Computed values

DFT (r2SCAN) run on Mg8Hg3RuS12 [No. 1] finished: density = 3.84 g/cm³, cohesive energy = 3.45 eV/atom
DFT (r2SCAN) run on Ti6PdGe [No. 200] finished: density = 6.05 g/cm³, energy above competing phases = 21 meV/atom, cohesive energy = 4.91 eV/atom, states at Fermi level = 1.07 per eV per atom